Simulation summary

LaMg2 in P63/mmc, on the lattice of CaMg2 by PBEsol -> mean nearest-neighbour distance 3.196 angstrom, mean distance between the lanthanum site and the 16 closest atoms 3.653 angstrom
Be2RuPt in P4/mmm, +2.4% shear strain between [100] and [001] by PBEsol -> mean nearest-neighbour distance 2.380 angstrom, smallest first-neighbour distance of beryllium 2.367 angstrom, largest Be–ligand distance in the first coordination shell 2.908 angstrom
Sc5InN6 in C2/m, +1% biaxial strain in the (100) plane, other dimensions held by PBEsol -> mean nearest-neighbour distance 2.228 angstrom, smallest first-neighbour distance of scandium 2.203 angstrom, largest Sc–ligand distance in the first coordination shell 2.297 angstrom
lithium tetrachloroaluminate, 2D sheet, at the lattice parameters of LiGaCl4 by PBE -> mean nearest-neighbour distance 2.362 angstrom, distance between the outermost atomic planes 2.713 angstrom, mean distance between the aluminum site and the 6 closest atoms 2.376 angstrom
PdFe in P-6m2, on the lattice of CoFe by PBEsol -> mean nearest-neighbour distance 2.385 angstrom, mean distance between the palladium site and the 12 closest atoms 2.403 angstrom
KScSn2O6 in P4/mmm, on the lattice of KGdSn2O6 by PBEsol -> mean nearest-neighbour distance 2.170 angstrom, mean distance between the scandium site and the 12 closest atoms 2.672 angstrom
magnesium orthosilicate in P-3m1, +2% [0001] uniaxial strain, lateral dimensions fixed by PBEsol -> mean nearest-neighbour distance 1.785 angstrom, smallest first-neighbour distance of silicon 1.635 angstrom, largest Si–ligand distance in the first coordination shell 1.667 angstrom
LiNbO3-type TiFeO3, +1% biaxial strain parallel to (0001), zero out-of-plane strain by PBE -> mean nearest-neighbour distance 1.946 angstrom, smallest first-neighbour distance of titanium 1.913 angstrom, largest Ti–ligand distance in the first coordination shell 2.145 angstrom
BiAs3Se2Te4, sheet, on the lattice of BiSb3Se2Te4 by PBE -> mean nearest-neighbour distance 2.742 angstrom, distance between the outermost atomic planes 6.827 angstrom, mean distance between the arsenic site and the 6 closest atoms 2.951 angstrom
TiPtS4 in P2/m, on the lattice of ZrPtS4 by rev-vdW-DF2 -> mean nearest-neighbour distance 2.431 angstrom, mean distance between the titanium site and the 6 closest atoms 2.464 angstrom
Ni3Sn2Sb2 in C2/m, +1.5% shear strain between [010] and [100] by PBEsol -> mean nearest-neighbour distance 2.571 angstrom, smallest first-neighbour distance of nickel 2.523 angstrom, largest Ni–ligand distance in the first coordination shell 2.772 angstrom
WNbS2Te2 in P3m1, -3% uniaxial strain along [11-20], other dimensions held by rVV10 -> mean nearest-neighbour distance 2.570 angstrom, smallest first-neighbour distance of tungsten 2.460 angstrom, largest W–ligand distance in the first coordination shell 2.773 angstrom
monoclinic tungsten trioxide in P2_1/c, +2.4% biaxial strain parallel to (100), zero out-of-plane strain by PBEsol -> mean nearest-neighbour distance 1.809 angstrom, smallest first-neighbour distance of oxygen 1.783 angstrom
α-GaAsO4 in P3121, +3% biaxial strain in the (11-20) plane, other dimensions held by PBE -> mean nearest-neighbour distance 1.744 angstrom, smallest first-neighbour distance of arsenic 1.718 angstrom, largest As–ligand distance in the first coordination shell 1.721 angstrom
indium(I) bromide in Cmcm, +2% [100] uniaxial strain, lateral dimensions fixed by rev-vdW-DF2 -> mean nearest-neighbour distance 3.028 angstrom, smallest first-neighbour distance of indium 3.028 angstrom, largest In–ligand distance in the first coordination shell 3.893 angstrom
Ga3Al3P5As in Pmm2, +1% [100] uniaxial strain, lateral dimensions fixed by PBE -> mean nearest-neighbour distance 2.396 angstrom, smallest first-neighbour distance of aluminum 2.379 angstrom, largest Al–ligand distance in the first coordination shell 2.468 angstrom
MgZnSi2N4 in Pc, +2% biaxial strain in the (001) plane, other dimensions held by PBE -> mean nearest-neighbour distance 1.850 angstrom, smallest first-neighbour distance of zinc 2.090 angstrom, largest Zn–ligand distance in the first coordination shell 2.135 angstrom
NaHSn2O5 in Cm, at the lattice parameters of NaHZr2O5 by PBE -> mean nearest-neighbour distance 1.826 angstrom, average first-shell bond length around the Sn site 2.110 angstrom
WTaO4 in P-42_1m, at the lattice parameters of WIrO4 by PBE -> mean nearest-neighbour distance 1.968 angstrom, mean distance between the tantalum site and the 6 closest atoms 2.031 angstrom
Hf3Se4Te2 in P-3m1, at the lattice parameters of Pt3Se4Te2 by rev-vdW-DF2 -> mean nearest-neighbour distance 2.649 angstrom, mean distance between the hafnium site and the 6 closest atoms 2.674 angstrom
Hf3V2Se8Te2 in P3m1, +1.5% [1-100] uniaxial strain, lateral dimensions fixed by PBE+D3(BJ) -> mean nearest-neighbour distance 2.628 angstrom, smallest first-neighbour distance of vanadium 2.534 angstrom, largest V–ligand distance in the first coordination shell 2.560 angstrom
rutile TiO2 in P42/mnm, on the lattice of MoO2 by PBEsol -> mean nearest-neighbour distance 2.000 angstrom, mean distance between the titanium site and the 6 closest atoms 2.015 angstrom
HfZrSn2Se8 in C2, -3% biaxial strain parallel to (010), zero out-of-plane strain by PBEsol -> mean nearest-neighbour distance 2.523 angstrom, smallest first-neighbour distance of tin 2.548 angstrom, largest Sn–ligand distance in the first coordination shell 2.551 angstrom
In2Ga3Sb3N8 in Pm, at the lattice parameters of In2Ga3Al3N8 by r2SCAN -> mean nearest-neighbour distance 1.930 angstrom, mean distance between the antimony site and the 4 closest atoms 2.126 angstrom